First-principles data

Formula & Case & Method & Remark & C_Q(¹⁷O) [MHz] \\
\hline
low-density a-InGaZnO4 (ρ = 5.53 g/cm³) & O atom (bonded to 1 In, 1 Ga and 1 Zn; 3.23 Å from the defect) at an O vacancy holding one H (charge -1; as H on metal; the missing O was bonded to 3 In and 1 Ga; nearest metals Ga at 2.0 Å, In at 2.2 Å, In at 2.3 Å, In at 2.7 Å and In at 3.0 Å) & LAK on r²SCAN geometries & such values missed their lab check; a learned potential made the glass; metals trap two of the electrons, and in HSE06 such forms are almost never as stable as charge +1 & 3.83 \\